Simulation summary

According to optB88-vdW//rev-vdW-DF2, the reaction Cu(acac)2* → Cu(acac)* + acac* on Al/Cu-terminated θ-CuAl2(101) (acac: acetylacetonate) (remark: this method puts whole depositions too far uphill) has a ΔE_rxn (species adsorbed separately) of -0.38 eV. At the RPBE//r2SCAN+rVV10 level, the reaction C2H5* + H* → C2H6(g) (recombinative desorption) at two neighbouring top atoms (In-C2H5 and In-H) on InN(0001) with H background coverage around the reaction site (H on three top atoms in four, 1.30 nm² cell) (remark: not checked against measurements; its electronic state is in doubt) shows an overall reaction energy, products separated of -0.31 eV, an energy of reaction to the adsorbed products (desorption not included) of -0.10 eV and an energy needed to release the adsorbed product into the gas phase of -0.21 eV.